- O-site vacancy in amorphous quaternary In–Sn–Zn–O, In:Sn:Zn = 4:1:1: r²SCAN (remark: a learned potential made the glass; probably too shallow; leaves out levels buried in the valence band; some of its traps are shallow in r2SCAN, and may ionise in a larger cell) scatter (standard deviation) over sites of the occupied Kohn-Sham defect level, q = 0 0.30 eV
- an O vacancy in amorphous In-Ga-Sn oxide (In:Ga:Sn = 1:1:1): HISS (remark: a learned potential made the glass; leaves out levels buried in the valence band; some of its traps are shallow in r2SCAN, and may ionise in a larger cell) scatter (standard deviation) over sites of the occupied Kohn-Sham defect level, q = 0 0.45 eV
- H_O (one H on an O site) in amorphous SnO<sub>2</sub>: HISS (remark: a learned potential made the glass; not checked against measurements; leaves out levels buried in the valence band; some of its traps are shallow in r2SCAN, and may ionise in a larger cell) scatter (standard deviation) over sites of the occupied Kohn-Sham defect level, q = -1 0.57 eV
- interstitial hydrogen in amorphous indium tin zinc oxide (In:Sn:Zn = 3:1:2): r²SCAN (remark: a learned potential made the glass; not checked against measurements; leaves out levels buried in the valence band; some of its traps are shallow in r2SCAN, and may ionise in a larger cell) SD of the filled KS defect eigenvalue over sites, q = -1, OH plus trapped electron pair 0.23 eV
- O vacancy holding one H in amorphous Sn-Zn oxide (Sn:Zn = 2:1): HISS (remark: a learned potential made the glass; not checked against measurements; leaves out levels buried in the valence band; some of its traps are shallow in r2SCAN, and may ionise in a larger cell) scatter (standard deviation) over sites of the occupied Kohn-Sham defect level, q = -1 0.65 eV
- interstitial hydrogen in amorphous indium silicon oxide (In:Si = 14:1): HISS (remark: a learned potential made the glass; not checked against measurements; leaves out levels buried in the valence band; some of its traps are shallow in r2SCAN, and may ionise in a larger cell) SD of the filled KS defect eigenvalue over sites, q = -1, OH plus trapped electron pair 0.48 eV